Relaxed structures from a DFT study of interstitial O near the interface of amorphous ZrO2 on amorphous Al2O3

They can include metastable forms and reference structures, such as a clean host or a free molecule. Learned potentials proposed many of the starting structures, and made any amorphous part.

A periodic cell (Al52O159Zr40, charge -2), relaxed in r2SCAN:
251
Lattice="11 0 0 0 11 0 0 0 23.5601" pbc="T T T"
O 0.771 4.583 0.132
Zr 0.03 6.606 0.293
Zr 4.672 2.225 0.419
O 3.896 5.377 0.55
O 6.838 7.189 0.461
O 2.39 0.097 0.562
O 9.667 3.062 0.558
Zr 8.183 1.741 0.833
O 8.763 10.805 0.985
Zr 7.853 8.865 1.072
Zr 4.438 10.03 1.108
O 9.646 7.916 1.18
O 1.246 7.926 1.401
O 0.921 1.927 1.645
O 7.468 4.998 1.55
O 4.336 7.718 1.554
O 6.281 9.9 1.875
O 4.37 1.045 1.997
O 5.048 3.62 2.043
Zr 5.424 5.755 1.967
O 10.218 5.6 2.089
Zr 0.066 3.746 2.209
O 7.026 1.518 2.576
O 0.481 10.193 2.689
Zr 2.009 0.559 2.795
O 3.234 9.836 2.786
Zr 10.654 8.467 2.922
O 1.704 4.332 3.091
O 8.457 9.107 3.14
Zr 8.44 5.36 3.296
Zr 2.967 7.893 3.288
O 6.749 6.724 3.353
O 3.982 6.098 3.461
Zr 5.218 2.295 3.575
O 9.585 3.592 3.657
Zr 7.343 10.755 3.679
O 1.133 7.216 3.899
O 3.343 1.544 4.147
O 9.089 0.779 4.184
O 7.025 3.951 4.197
O 9.403 7.009 4.302
O 5.961 9.471 4.494
O 1.013 0.911 4.592
Zr 2.808 4.848 4.649
O 4.516 3.791 4.761
Zr 7.487 7.916 4.888
Zr 8.372 2.54 5.028
O 10.82 9.053 5.037
O 6.535 1.389 5.122
O 3.393 8.288 5.226
Zr 10.433 10.934 5.499
O 8.325 9.779 5.64
O 1.846 3.357 5.707
Zr 0.087 7.148 5.74
O 7.518 6.014 5.774
Zr 2.433 1.397 6.049
Zr 5.909 4.687 6.029
O 1.681 5.869 6.06
Zr 4.771 9.377 6.207
O 4.247 0.358 6.291
O 10.03 2.026 6.312
O 10.198 5.386 6.42
O 4.198 5.816 6.475
O 7.718 3.512 6.72
O 6.48 8.268 6.676
O 1.396 10.84 6.82
O 4.888 3.175 7.233
Zr 0.693 4.13 7.202
O 1.033 8.005 7.387
Zr 5.776 1.338 7.531
O 9.953 10.461 7.537
Zr 8.459 5.35 7.605
Zr 2.88 6.856 7.632
Zr 7.854 9.568 7.634
O 7.792 0.79 7.698
O 8.951 7.569 7.86
O 1.497 2.339 7.96
O 6.409 5.244 8.048
O 3.713 8.697 8.003
O 5.837 10.282 8.006
Zr 9.55 1.608 8.279
O 9.972 3.776 8.435
Zr 0.728 9.808 8.409
O 1.564 5.422 8.5
O 3.892 0.952 8.825
Zr 5.064 4.138 9.072
O 6.112 2.336 9.333
O 4.076 6.023 9.434
O 10.978 0.714 9.547
O 8.581 5.62 9.626
O 8.452 9.531 9.637
Zr 4.269 10.039 9.565
Zr 2.196 1.738 9.789
O 3.178 3.617 9.801
O 2.147 10.389 9.842
Zr 9.4 7.531 9.95
O 0.056 8.692 10.036
O 8.934 2.196 10.135
O 5.79 8.5 10.169
O 2.272 7.402 10.288
Zr 2.106 5.343 10.483
O 0.788 3.734 10.639
Zr 9.601 4.09 10.623
O 5.722 10.959 10.745
O 5.57 4.024 11.131
O 10.632 6.096 11.093
Zr 4.467 7.264 11.065
Zr 7.23 9.686 11.224
Zr 5.621 1.883 11.304
Zr 10.104 0.874 11.486
O 3.677 1.574 11.468
O 3.659 9.101 11.468
O 8.389 7.89 11.619
Zr 1.528 8.964 11.559
O 1.244 1.445 11.768
O 8.083 0.472 11.964
O 8.23 4.467 12.148
O 3.232 5.909 12.201
O 6.147 6.586 12.204
O 10.157 2.758 12.291
Al 6.516 4.863 12.288
O 10.866 10.101 12.283
Al 0.863 3.189 12.361
Al 2.697 1.23 12.931
Al 10.764 6.3 12.864
O 1.119 7.47 13.027
Al 7.519 7.376 13.135
O 6.34 2.085 13.154
O 0.671 4.804 13.202
O 6.949 9.13 13.191
O 2.052 10.449 13.348
O 2.204 2.922 13.527
Al 8.008 1.364 13.595
O 9.098 6.348 13.682
O 9.759 0.753 13.842
Al 2.723 6.588 13.803
O 4.146 0.642 13.909
O 6.64 4.722 14.041
Al 0.262 10.669 14.036
Al 8.409 4.585 14.132
O 3.498 8.186 14.136
Al 3.485 9.988 14.409
O 8.615 2.853 14.475
Al 5.513 1.397 14.731
O 4.362 5.918 14.663
O 7.043 0.418 14.798
Al 1.509 4.067 14.835
O 6.757 7.359 14.915
Al 6.84 9.659 14.874
O 0.831 1.197 15.02
Al 10.197 2.136 15.058
Al 4.874 7.578 15.187
Al 5.417 4.699 15.286
O 1.927 5.806 15.253
O 5.134 9.49 15.395
O 10.783 9.65 15.396
O 5.177 2.967 15.514
O 10.806 3.847 15.469
O 8.226 9.162 15.846
O 2.88 10.644 15.948
O 8.414 5.244 15.958
Al 8.207 7.302 16.083
Al 2.138 1.271 16.215
O 2.325 3.138 16.16
O 9.983 7.091 16.394
O 9.629 1.237 16.473
Al 9.296 10.44 16.527
Al 10.213 5.18 16.617
O 5.149 0.82 16.743
Al 0.035 8.49 16.716
O 4.346 7.448 16.865
O 5.87 4.935 17.039
Al 2.182 6.228 16.991
Al 4.286 10.279 17.093
Al 5.452 2.456 17.224
O 1.617 7.91 17.319
O 7.2 2.815 17.523
Al 7.628 4.625 17.491
O 0.655 5.513 17.583
Al 8.521 1.679 17.736
O 7.376 7.19 17.672
O 7.975 0.014 17.767
O 10.308 9.754 17.821
O 2.483 1.497 17.913
Al 2.535 3.339 17.945
O 9.5 4.276 18.034
O 3.162 5.169 18.02
Al 5.639 7.697 18.003
O 5.592 9.468 18.138
O 2.957 10.047 18.401
O 4.378 3.129 18.458
Al 4.864 4.973 18.581
Al 2.12 8.622 18.885
Al 6.989 10.198 18.928
O 1.151 3.548 19.107
O 7.603 5.089 19.239
O 9.213 2.01 19.293
Al 0.169 5.07 19.28
O 5.354 6.575 19.295
Al 8.041 6.908 19.418
Al 2.649 0.527 19.455
Al 10.671 10.352 19.494
O 9.777 6.669 19.617
O 0.803 0.663 19.685
Al 8.823 3.804 19.735
O 0.562 8.842 19.704
O 7.76 8.808 19.671
O 3.128 7.919 20.14
O 6.819 0.452 20.225
O 5.231 4.403 20.346
O 1.157 6.216 20.29
Al 0.911 2.326 20.387
O 4.064 10.926 20.435
O 2.674 2.05 20.484
Al 10.958 7.484 20.606
Al 8.382 1.237 20.701
Al 3.893 3.246 20.711
O 10.267 4.171 20.726
O 9.497 10.738 20.741
O 7.819 2.99 20.948
Al 5.783 5.998 21.047
Al 2.756 6.373 21.092
O 7.301 6.933 21.124
Al 3.783 9.272 21.218
Al 5.438 0.334 21.412
O 2.908 4.561 21.449
Al 7.188 8.662 21.353
O 2.062 9.896 21.446
O 5.619 9.391 21.474
O 5.063 2.262 21.654
Al 6.448 3.384 21.864
O 4.427 6.745 21.874
O 0.448 2.419 22.131
O 10.92 8.017 22.297
O 8.419 1.1 22.463
O 6.475 5.007 22.455
Al 10.37 3.877 22.592
O 8.246 9.24 22.609
Al 9.389 10.635 22.631
O 2.093 6.601 22.828
O 9.411 5.489 22.947
O 3.569 8.892 23.092
Zr 1.405 9.452 23.148
O 0.069 10.973 23.127
O 5.168 0.318 23.206
Al 2.533 4.575 23.206
Al 1.269 1.464 23.486
O 6.631 2.701 23.543
O 2.799 2.787 23.478
Al 7.723 5.732 23.461
Al 3.744 7.106 23.486

A periodic cell (Al52O159Zr40, charge -2), relaxed in r2SCAN:
251
Lattice="11 0 0 0 11 0 0 0 23.5601" pbc="T T T"
Al 3.474 7.043 0.002
O 0.733 4.497 0.128
Zr 0.033 6.549 0.162
Zr 4.661 2.234 0.391
Zr 1.146 9.434 0.388
O 9.661 3.127 0.538
O 3.814 5.326 0.519
O 2.349 0.119 0.577
O 7.044 7.22 0.58
Zr 8.197 1.795 0.841
O 10.017 8.245 1.013
Zr 8.011 8.91 1.022
Zr 4.472 10.004 0.989
O 4.377 7.686 1.437
O 8.594 10.923 1.447
O 1.459 7.548 1.462
O 0.876 1.914 1.647
O 7.468 4.954 1.575
O 6.29 9.816 1.737
Zr 5.401 5.748 1.916
O 4.373 1.028 1.974
O 5.039 3.634 2.029
O 10.223 5.808 2.114
Zr 0.04 3.784 2.155
O 0.691 9.86 2.373
O 6.993 1.599 2.608
Zr 2.094 0.567 2.75
O 3.287 9.801 2.654
Zr 10.673 8.052 2.998
O 1.662 4.305 3.074
O 8.49 8.907 3.092
Zr 2.969 7.865 3.235
Zr 8.343 5.312 3.371
O 3.953 6.091 3.392
O 6.67 6.647 3.396
Zr 7.452 10.746 3.442
Zr 5.215 2.335 3.586
O 9.525 3.561 3.561
O 1.231 7.038 4.012
O 3.323 1.553 4.105
O 9.104 0.716 4.183
O 6.984 3.91 4.22
O 9.412 6.936 4.366
O 6.071 9.523 4.442
O 1.011 0.732 4.472
Zr 2.714 4.933 4.63
O 4.447 3.851 4.733
Zr 7.492 7.917 4.865
O 10.913 8.962 4.926
Zr 8.364 2.476 5.017
O 3.454 8.378 5.119
O 6.517 1.41 5.152
Zr 10.431 10.818 5.504
O 8.476 9.669 5.621
O 1.834 3.35 5.652
O 7.54 5.967 5.734
Zr 2.38 1.37 5.979
Zr 5.861 4.72 6.015
Zr 10.996 7.12 5.977
Zr 4.801 9.414 6.132
O 1.663 5.865 6.18
O 4.201 0.38 6.261
O 10.057 1.949 6.27
O 10.23 5.18 6.283
O 4.205 5.897 6.458
O 7.746 3.446 6.712
O 6.532 8.29 6.655
O 1.344 10.824 6.771
O 4.892 3.216 7.223
Zr 0.752 4.104 7.215
O 1.125 8.057 7.42
Zr 5.779 1.379 7.474
Zr 8.52 5.257 7.534
O 9.357 7.339 7.649
Zr 7.852 9.666 7.568
O 9.958 10.435 7.552
O 7.817 0.787 7.653
Zr 2.909 6.871 7.71
O 1.552 2.295 7.921
O 5.855 10.325 7.937
O 6.448 5.239 8.009
O 3.782 8.717 7.952
Zr 9.589 1.603 8.249
O 10.026 3.74 8.418
Zr 0.763 9.843 8.444
O 1.542 5.437 8.551
O 3.953 0.958 8.816
Zr 5.134 4.144 9.082
O 6.164 2.337 9.297
O 4.133 6.016 9.435
O -0.001 0.701 9.525
O 8.441 9.322 9.498
Zr 4.319 10.036 9.534
O 8.603 5.581 9.565
Zr 2.269 1.756 9.778
O 3.218 3.628 9.769
O 2.201 10.404 9.822
Zr 9.489 7.442 9.881
O 0.099 8.673 10.025
O 8.954 2.179 10.107
O 5.817 8.483 10.148
O 2.345 7.405 10.242
Zr 2.141 5.328 10.493
O 0.824 3.726 10.642
Zr 9.617 4.062 10.619
O 5.805 10.932 10.699
O 5.617 3.999 11.133
O 10.658 6.056 11.076
Zr 4.502 7.264 11.075
Zr 7.3 9.623 11.169
Zr 5.709 1.852 11.288
O 3.752 1.595 11.44
O 3.703 9.11 11.449
Zr 10.158 0.864 11.478
O 8.472 7.829 11.56
Zr 1.572 8.956 11.568
O 1.307 1.456 11.722
O 8.14 0.423 11.919
O 8.26 4.448 12.139
O 3.269 5.889 12.188
O 6.199 6.571 12.193
O 10.928 10.109 12.238
O 10.18 2.736 12.268
Al 6.547 4.841 12.305
Al 0.883 3.168 12.364
Al 2.766 1.236 12.896
Al 10.787 6.276 12.852
O 1.159 7.424 12.945
O 6.403 2.075 13.143
Al 7.6 7.341 13.099
O 7.07 9.102 13.136
O 0.678 4.776 13.216
O 2.106 10.494 13.296
Al 8.053 1.32 13.58
O 2.182 2.869 13.564
O 9.135 6.314 13.679
O 9.803 0.722 13.844
Al 2.748 6.567 13.793
O 4.203 0.668 13.878
Al 0.312 10.634 14.044
O 6.677 4.728 14.059
O 3.49 8.178 14.086
Al 8.44 4.552 14.173
Al 3.522 9.998 14.36
O 8.64 2.814 14.472
O 4.401 5.923 14.626
O 7.085 0.377 14.768
Al 5.552 1.404 14.774
Al 6.876 9.614 14.824
Al 1.486 4.055 14.857
O 6.817 7.406 14.9
Al 10.178 2.069 15.135
O 0.782 1.14 15.15
O 1.948 5.797 15.245
Al 4.874 7.591 15.152
O 0.081 9.359 15.152
Al 5.449 4.724 15.315
O 5.151 9.476 15.262
O 10.784 3.818 15.507
O 5.227 3.005 15.571
O 8.229 9.202 15.921
O 2.922 10.657 15.902
O 8.421 5.223 15.991
Al 8.231 7.318 16.102
Al 2.173 1.264 16.226
O 2.322 3.147 16.173
O 9.984 7.081 16.412
O 5.201 0.844 16.596
O 9.471 1.23 16.551
Al 10.208 5.191 16.638
Al 0.046 8.504 16.619
O 4.347 7.423 16.827
Al 8.954 10.508 16.84
Al 2.188 6.246 16.988
Al 4.325 10.319 17.022
O 5.847 5.058 17.066
Al 5.437 2.422 17.308
O 1.589 7.905 17.346
O 7.153 2.96 17.632
Al 7.585 4.815 17.578
O 0.684 5.465 17.564
O 7.393 7.125 17.668
O 10.304 9.798 17.732
Al 8.449 1.818 17.841
O 2.642 1.493 17.889
Al 2.565 3.339 17.945
Al 5.667 7.734 17.948
O 5.64 9.465 17.88
O 7.776 0.194 18.001
O 3.144 5.216 18.072
O 9.533 4.399 18.152
O 3.097 9.998 18.362
O 4.394 3.236 18.523
Al 4.859 5.089 18.599
Al 2.169 8.653 18.849
O 1.181 3.474 19.125
Al 6.525 10.482 19.059
Al 0.181 4.954 19.239
O 5.329 6.703 19.323
Al 3.04 0.475 19.428
O 5 0.553 19.392
O 9.165 2.111 19.382
O 7.601 5.207 19.352
Al 10.778 10.407 19.371
Al 7.937 7.093 19.5
O 0.971 0.612 19.625
O 7.423 8.935 19.589
O 9.642 7.057 19.716
Al 8.777 3.901 19.828
O 0.69 8.971 19.762
O 1.043 6.2 20.227
O 2.985 7.861 20.186
O 2.836 2.003 20.438
Al 1.094 2.194 20.357
O 5.277 4.532 20.386
Al 3.99 3.272 20.563
Al 10.992 7.595 20.594
O 9.571 10.777 20.575
O 6.947 0.23 20.748
Al 8.37 1.28 20.798
O 10.237 4.28 20.758
Al 2.634 6.28 21.025
O 3.39 10.552 21.023
O 7.822 3.039 21.074
Al 5.749 6.152 21.12
O 7.225 7.136 21.226
Al 5.121 0.307 21.278
Al 7.158 8.934 21.326
O 2.92 4.516 21.355
Al 3.817 8.874 21.424
O 5.028 2.355 21.679
O 5.496 9.355 21.654
Al 6.394 3.474 21.887
O 4.315 6.915 21.926
O 0.481 2.388 22.057
O 0.12 8.099 22.315
Al 9.593 10.602 22.317
Al 10.369 3.828 22.538
O 6.418 5.103 22.533
O 8.723 1.106 22.553
O 8.351 9.363 22.586
O 1.984 6.364 22.742
O 9.41 5.514 22.951
Al 2.493 4.508 23.128
O 3.089 8.824 23.144
O 0.119 10.933 23.084
O 5.033 0.366 23.151
Al 1.291 1.492 23.463
O 2.756 2.744 23.46
O 6.635 2.694 23.531
Al 7.743 5.731 23.508

A periodic cell (Al52O159Zr40), relaxed in r2SCAN:
251
Lattice="11 0 0 0 11 0 0 0 23.5601" pbc="T T T"
O 0.686 4.488 0.138
Al 3.24 7.091 0.131
Zr -0.001 6.536 0.162
Zr 4.617 2.261 0.426
Zr 1.089 9.437 0.386
O 9.591 3.092 0.535
O 2.296 0.118 0.575
O 3.707 5.373 0.559
O 7.049 7.22 0.557
Zr 8.118 1.78 0.839
O 10.064 8.267 1.049
Zr 4.451 9.976 1.042
Zr 8.007 8.896 1.064
O 1.631 7.506 1.291
O 4.355 7.743 1.441
O 8.578 10.914 1.425
O 7.424 4.955 1.614
O 0.837 1.919 1.659
O 6.283 9.803 1.757
Zr 5.343 5.785 1.897
O 4.323 1.058 1.98
O 4.994 3.652 2.012
O 10.204 5.843 2.116
Zr 10.992 3.784 2.162
O 0.754 9.773 2.399
O 6.943 1.591 2.596
O 3.323 9.853 2.72
Zr 2.073 0.58 2.763
O 1.612 4.301 3.067
Zr 10.627 8.021 3.056
O 8.475 8.911 3.117
Zr 2.953 7.913 3.27
Zr 8.278 5.314 3.42
O 3.92 6.126 3.387
O 6.625 6.672 3.397
Zr 7.413 10.758 3.463
Zr 5.176 2.366 3.596
O 9.485 3.576 3.581
O 1.232 7.031 3.933
O 3.29 1.579 4.112
O 9.07 0.713 4.198
O 6.935 3.896 4.231
O 9.379 6.936 4.399
O 0.976 0.728 4.467
O 6.041 9.54 4.462
Zr 2.647 4.976 4.611
O 4.396 3.893 4.705
Zr 7.45 7.926 4.884
Zr 8.351 2.478 5.036
O 10.894 8.944 4.962
O 6.487 1.41 5.151
O 3.416 8.375 5.171
Zr 10.408 10.815 5.526
O 1.797 3.383 5.645
O 8.46 9.659 5.645
O 7.521 5.955 5.71
Zr 2.34 1.398 5.978
Zr 5.812 4.748 5.993
Zr 10.902 7.135 6.067
O 1.599 5.906 6.178
Zr 4.77 9.439 6.154
O 4.157 0.408 6.281
O 10.038 1.946 6.284
O 10.189 5.159 6.294
O 4.158 5.908 6.457
O 7.713 3.437 6.728
O 6.5 8.295 6.671
O 1.308 10.846 6.776
O 4.862 3.251 7.197
Zr 0.736 4.119 7.224
Zr 5.763 1.414 7.434
Zr 8.491 5.233 7.546
O 1.096 8.083 7.456
O 9.371 7.316 7.649
Zr 7.819 9.684 7.584
O 9.935 10.445 7.582
O 7.793 0.798 7.65
Zr 2.876 6.902 7.691
O 1.575 2.316 7.915
O 5.829 10.353 7.925
O 6.425 5.293 7.981
O 3.759 8.745 7.976
Zr 9.559 1.61 8.262
O 10.009 3.732 8.436
Zr 0.76 9.868 8.461
O 1.533 5.456 8.557
O 3.993 1.006 8.866
Zr 5.099 4.216 9.041
O 6.186 2.417 9.228
O 4.103 6.065 9.429
O 0.013 0.738 9.528
O 8.414 9.289 9.498
Zr 4.326 10.056 9.542
O 8.602 5.584 9.579
Zr 2.265 1.781 9.781
O 3.213 3.655 9.776
O 2.208 10.433 9.83
Zr 9.487 7.447 9.909
O 8.939 2.173 10.138
O 0.074 8.719 10.058
O 5.81 8.503 10.159
O 2.304 7.422 10.289
Zr 2.121 5.347 10.504
O 0.824 3.712 10.642
Zr 9.611 4.056 10.632
O 5.857 10.962 10.677
Zr 5.663 1.897 11.128
O 5.608 4.054 11.082
O 10.675 6.07 11.091
Zr 4.505 7.277 11.081
Zr 7.307 9.62 11.194
O 3.735 1.61 11.436
Zr 10.204 0.85 11.474
O 3.704 9.13 11.459
O 8.479 7.848 11.599
Zr 1.587 8.962 11.579
O 1.314 1.438 11.757
O 8.233 0.347 11.948
O 8.26 4.466 12.16
O 3.272 5.922 12.199
O 6.195 6.568 12.216
O 10.195 2.729 12.285
Al 6.535 4.833 12.301
O 10.97 10.112 12.311
Al 0.906 3.172 12.368
Al 2.772 1.226 12.901
Al 10.797 6.291 12.868
O 6.507 2.131 12.956
O 1.157 7.467 13.017
Al 7.581 7.353 13.123
O 0.718 4.795 13.198
O 6.997 9.106 13.168
O 2.143 10.48 13.412
Al 8.138 1.346 13.534
O 2.254 2.907 13.536
O 9.135 6.322 13.691
O 4.296 0.642 13.783
Al 2.772 6.601 13.799
O 9.836 0.744 13.873
O 6.634 4.619 14.066
O 3.579 8.193 14.126
Al 0.345 10.682 14.071
Al 8.424 4.561 14.155
Al 5.65 1.534 14.409
Al 3.628 10.024 14.421
O 8.667 2.83 14.474
O 7.049 0.467 14.73
O 4.407 5.859 14.654
Al 1.547 4.113 14.826
Al 6.877 9.694 14.841
O 6.8 7.322 14.904
O 0.879 1.216 15.065
Al 10.245 2.132 15.096
O 1.97 5.854 15.243
Al 4.929 7.534 15.172
Al 5.408 4.604 15.322
O 5.204 9.484 15.421
O 10.847 9.649 15.411
O 10.851 3.848 15.48
O 5.238 2.792 15.596
O 8.246 9.184 15.835
O 3.134 10.863 15.931
O 8.445 5.213 15.972
O 2.421 3.231 16.144
Al 8.217 7.318 16.088
Al 2.22 1.381 16.184
O 9.992 7.086 16.386
O 9.675 1.232 16.516
Al 10.265 5.207 16.603
Al 9.336 10.428 16.556
Al 0.072 8.457 16.698
O 4.291 7.327 16.83
Al 2.317 6.279 16.985
O 5.853 4.883 17.071
Al 4.325 10.336 17.212
Al 5.532 2.397 17.37
O 1.632 7.92 17.362
O 5.377 0.708 17.543
Al 7.645 4.687 17.513
O 0.752 5.507 17.52
O 7.273 2.865 17.557
O 7.342 7.145 17.657
O 8.043 0.001 17.811
Al 8.546 1.676 17.764
O 10.34 9.675 17.827
O 2.498 1.586 17.888
Al 2.53 3.419 17.943
Al 5.591 7.61 17.979
O 9.596 4.416 18.122
O 3.203 5.177 18.089
O 5.509 9.327 18.155
O 2.897 10.086 18.348
O 4.407 3.15 18.605
Al 4.909 4.966 18.656
Al 6.816 10.312 18.842
Al 2.128 8.663 18.907
O 1.156 3.548 19.111
Al 0.155 5.039 19.186
O 9.162 2.094 19.336
O 7.601 5.129 19.262
Al 2.601 0.567 19.369
O 5.319 6.582 19.355
Al 7.963 6.997 19.449
Al 10.678 10.372 19.42
O 0.778 0.695 19.635
O 9.684 6.915 19.672
O 7.59 8.889 19.654
Al 8.81 3.87 19.787
O 0.679 8.996 19.873
O 4.26 0.081 20.144
O 3.051 7.833 20.138
O 1.073 6.232 20.174
O 6.798 0.462 20.293
Al 0.912 2.331 20.379
O 2.657 2.004 20.5
O 5.316 4.432 20.462
Al 3.937 3.179 20.583
Al 10.974 7.56 20.607
O 9.468 10.787 20.604
Al 8.328 1.303 20.732
O 10.27 4.234 20.739
Al 2.643 6.261 20.995
O 3.193 10.397 20.952
O 7.856 3.066 21.087
Al 5.701 6.08 21.177
O 7.218 7.002 21.174
O 2.949 4.504 21.347
Al 3.916 8.732 21.447
Al 7.178 8.744 21.354
Al 5.416 0.362 21.467
O 5.056 2.255 21.632
O 5.566 9.412 21.629
Al 6.375 3.477 21.855
O 4.306 6.934 21.964
O 0.375 2.377 22.103
O 0.034 8.06 22.319
Al 9.485 10.605 22.349
O 8.449 1.013 22.511
Al 10.299 3.833 22.555
O 6.362 5.08 22.6
O 8.31 9.301 22.592
O 1.92 6.33 22.659
O 9.369 5.486 22.945
Al 2.45 4.519 23.116
O 3.071 8.865 23.094
O 0.022 10.933 23.101
O 5.08 0.35 23.213
O 2.723 2.748 23.435
Al 1.235 1.501 23.48
O 6.574 2.704 23.518
Al 7.715 5.69 23.551
